According to r2SCAN meta-GGA, SrBeAl(BO$_{3}$)$_{2}$F (space group R3) has a net moment of 0.0 μB per atom.
At the r2SCAN meta-GGA level, GaGe$_{4}$As (space group P3m1) shows a bulk modulus of 71 GPa.
At the r2SCAN meta-GGA level, ScHf4MoTc2O (space group P4/mmm) shows a shear modulus of 71 GPa and a Young's modulus of 187 GPa.
At the r2SCAN+rVV10 level, the (001) surface of Ti(NH3)2(CH4)F4·H2O (space group P1) shows a surface energy of 0.1 J/m².
According to r2SCAN meta-GGA, Li$_{3}$Cu (space group Pnma) has a shear modulus of 9 GPa and a Young's modulus of 24 GPa.
At the r2SCAN meta-GGA level, TaNbO$_{3}$F$_{3}$ (space group Cc) shows a volume of 16 Å³ per atom.
At the r2SCAN with the coupling to phonons level, LiMg$_{2}$B$_{4}$ (space group R-3m) (spin-orbit: if heavy) shows a Sommerfeld coefficient γ in r2SCAN, with any correction for spin-orbit coupling of 7.99 mJ/(mol K²).
According to r2SCAN meta-GGA, Au4InGa3O8 (space group P63/mmc) (temperature: 300, grain: 50) has a lattice thermal conductivity in its best direction at 300 K by the Boltzmann equation in r2SCAN of 15.27 W/(m K), a mean lattice thermal conductivity with one isotope of each element at 300 K by the Boltzmann equation in r2SCAN of 12.35 W/(m K), a share of the heat-carrying phonons' scattering that is by four-phonon collisions at 300 K by the Boltzmann equation in r2SCAN of 13.9 %, a free path beyond which half of the heat is carried at 300 K by the Boltzmann equation in r2SCAN of 84.8 nm, a lattice thermal conductivity along a at 300 K by the Boltzmann equation in r2SCAN of 10.64 W/(m K) and a lattice thermal conductivity along b at 300 K by the Boltzmann equation in r2SCAN of 10.64 W/(m K).